Computed values

c-In2O3, Mg_In, charge +1, spin 1, on the In site with 6 O at a mean 2.19 Å, about C1 symmetry, nucleus: In with 5 O at 2.09 to 2.20 Å, 3.7 Å from the atom with the most spin by PBEsol on HSE06 geometries (remark: a lower, rearranged state exists) -> quadrupole coupling eQVzz/h of ¹¹⁵In -111 MHz, net spin on the atom (in its Voronoi cell) 0.000 electrons